{"formula": "amorphous In-Zn-O with In:Zn = 5:1", "case": "O atom (bonded to 3 In at 2.06 to 2.18 Å) (the lower in coupling of 2 such), defect-free, quenched sample 2", "xc": "HSE06 on r2SCAN geometries", "remark": "such values missed their lab check; a learned potential made the glass", "quadrupole coupling C_Q of ¹⁷O [MHz]": 4.12}
{"formula": "Si(110) surface with H termination", "case": "reaction SiH2(g) + H* → SiH3* (insertion in a surface bond) at a surface Si atom, 1.25 nm² cell", "xc": "r2SCAN+rVV10", "remark": "a structure isn't fully relaxed", "zero-point correction to the adsorption energy before reaction [eV]": 0.10, "zero-point correction to the reaction energy (from the separated reactants to the product) [eV]": 0.16}
{"formula": "gas-phase insertion Si(CH3)3(N(CH3)2) + SiH2 → CH3N(CH3)Si(CH3)2SiH2CH3", "xc": "ωB97X-D3(BJ)", "Hirshfeld charge on the less positive Si at the reaction site in the product [e]": 0.20, "Hirshfeld charge on the more positive Si at the reaction site in the product [e]": 0.31}
{"formula": "the gas-phase dissociative electron attachment e⁻ + BH3(AsH3) → BH2(AsH3) + H⁻", "xc": "r2SCAN-D4//ωB97X-D3(BJ)", "remark": "not checked against measurements", "thermochemical threshold energy at 0 K [eV]": 3.15}
{"formula": "monoclinic InGaZnO4 (indium gallium zinc oxide)", "sg": "No. 10", "case": "H-O pair (H_i–O_i), with its cations ordered, net spin 0 μB at charge +1 and 1 μB at charge 0, in a metastable form at charge +1", "xc": "HISS", "remark": "a lower electronic state was found; one charge is never the lowest (negative U); one vibration describes it poorly; such values missed their lab check", "Huang Rhys factor (charge +1, from the geometry of charge 0)": 81, "effective phonon energy (charge +1, along the +1/0 configuration coordinate) [meV]": 47, "effective phonon energy (charge 0, along the +1/0 configuration coordinate) [meV]": 28}
{"formula": "wz-GaN with a cation-site B concentration of 16.7%", "case": "(0001) film at 0% biaxial strain, one quasi-random Ga40B8N48 cell", "xc": "r2SCAN+rVV10", "remark": "not checked against measurements; functionals disagree widely", "electromechanical coupling kt² [%]": 0.0}
{"formula": "gas-phase dissociation Mg(OH)(OMe) → Mg(OMe) + OH", "xc": "PBE0-D3(BJ)//ωB97X-D3(BJ)", "remark": "not checked against measurements", "bond dissociation energy at 0 K [eV]": 4.38}
{"formula": "zinc blende GaN doped with 33.3% Dy on the cation sites", "case": "stress-free, one quasi-random Ga32Dy16N48 cell", "xc": "r2SCAN+rVV10", "effective coordination number of Ga": 4.0, "mean bond length of Ga [Å]": 1.973, "effective coordination number of Dy": 4.0, "mean bond length of Dy [Å]": 2.230, "effective coordination number of N": 3.6, "mean bond length of N [Å]": 2.021}